{"formula": "monoclinic P₄S₆", "sg": "P2₁/m", "xc": "HSE06 hybrid DFT", "theoretical least direct gap [eV]": 3.00}
{"formula": "monoclinic Hf₂O₃(SeO₃)", "sg": "P2₁/c", "xc": "HSE06 hybrid DFT", "theoretical least direct gap [eV]": 5.12, "theoretical band gap with spin-orbit coupling [eV]": 5.03, "density [g/cm³]": 8.41, "energy above competing phases [meV/atom]": 146}